Calculated properties

Q: What does r2SCAN on r2SCAN+rVV10 geometries give for a surface Cu atom (bonded to 11 Cu, and to Zn of the adsorbate; 1.1 Å below the adsorbate-free surface's top heavy atom) beside the adsorbed product of the step ZnEt2 → ZnEt* + Et* on bare Cu(110) (coverage 0.93 per nm²) (remark: the product may have lower forms)?
A: The ground-state Bader charge of Cu is -0.01 e and the Cu Bader charge (core-hole state, incl. hole charge) is 0.52 e.